Simulation summary

| compound | space group | case | method | remark | result |
|---|---|---|---|---|---|
| Hf5C4N (110) | I4/m, no. 87 | 10.3 Å thick film | HSE03 | - | density of states N(E) averaged over approximately EF ± 0.2 eV 0.130 states/eV per atom |
| AlPt3 | I4/mcm, no. 140 | Ge atom occupying a Pt lattice site (site 1 of 2), 4.17% Ge doping | TM | - | density of states N(E) averaged over approximately EF ± 0.4 eV 0.458 states/eV per atom |
| AgRh2Si (110) | P4/mmm, no. 123 | 4.0 Å thick film | DFT-PBEsol | - | work function Φ 4.87 eV |
| BiCaO2I (100) | I4mm, no. 107 | 4.0 Å thick film | DFT-HSE06 | - | ionization energy 6.11 eV |
| PuCaO4 | R-3m, no. 166 | - | DFT-r2SCAN | doubtful: it includes the strain energy of another functional's geometry | E_form -3.05 eV per atom |
| tetragonal CuSrO2 | - | - | HISS | - | density of states N(E) averaged over approximately EF ± 0.4 eV 0.136 states/eV per atom |
| UNI | P4/nmm, no. 129 | 2D slab, 1 monolayer | DFT (LDA) | doubtful | calculated VBM–CBM gap 0.00 eV |
| BiCuO3 | - | thin (001)-oriented layer, approximately 13 Å thick, indexed in the ordered unit cell, with P on the outermost Bi sites | HSEsol+SOC | - | calculated minimum direct band gap 1.029 eV |
| beta-NiAs2 | - | - | DFT (LDA) | doubtful: it includes the strain energy of another functional's geometry | E_form -0.31 eV per atom |
| Mo16Nb2C9 | C2/m, no. 12 | near configuration | PET-OMat-S (machine-learned potential) | - | E(pair) − E(isolated defects) 0.046 eV |
| GaAl4B7P12 | P3m1, no. 156 | middle dopant pair | DFT-PBEsol | doubtful: the reference from which the result counts may be unsound | E(pair) − E(isolated defects) -0.534 eV |
| VSiSb | P4/nmm, no. 129 | Zr atom occupying a vanadium lattice site, 1 of 8 replaced | DFT-HSE06 | - | density of states N(E) averaged over approximately EF ± 0.4 eV 0.227 states/eV per atom |